First-principles data

crystal; symmetry; functional; energy offset between the first and second valence bands [eV]
Ca2YPaSb4; No. 10; r2SCAN+rVV10; 0.00
BaRuO5; R-3c; DFT (r2SCAN); 0.00